Simulation summary

## cubic CuIn (No. 221)
PET-OMAD-S (machine-learned potential) results
volume: 16.7 Å³/atom

## orthorhombic Ge$_{2}$ZrO$_{6}$ (No. 71)
DFT (PBEsol) results
calculated band gap: 0.79 eV

## cubic SrV$_{2}$ (No. 212)
DFT (PBE) results
remark: not the ground state
energy of formation: 1.08 eV/atom

## tetragonal NaLiAsPN$_{4}$ (No. 82)
GW (G0W0@PBE) results
calculated smallest direct gap: 6.207 eV

## Ag4V2O7 (P-3m1)
HSE06 hybrid DFT results
calculated smallest direct gap: 2.073 eV

## TiZr2NbSi4 (Pmm2)
DFT (PBE) results
calculated band gap: 0.00 eV

## Sc3InGaN5 (I4mm), -0.5% uniaxial strain along [001]
SevenNet-0 (machine-learned potential) results
energy relative to the unstrained cell: 0.247 meV/atom
uniaxial stress, positive in tension: -1.379 GPa

## SnGeRhVTe$_{6}$, sheet, biaxial strain ε$_{∥}$ = +2.4%
r2SCAN meta-GGA results
remark: doubtful
electron affinity: 4.79 eV